First-principles data

Within rMS-RPBEl, tetragonal TiNi2B2 in #139 is found to have a N(E) within ~0.2 eV of E_F of 0.551 states/eV per atom.